Simulation summary

compound & theory & remark & BDE(0 K) [eV] \\
\hline
gas-phase dissociation LaEt2(NH2) → LaEt2 + NH2 & ωB97M-V//ωB97X-D3(BJ) & not checked against measurements & 4.18 \\
gas-phase dissociation GaMe2(NEtMe) → GaMe(NEtMe) + CH3 & CCSD(T)//ωB97X-D3(BJ) & not checked against measurements & 3.32 \\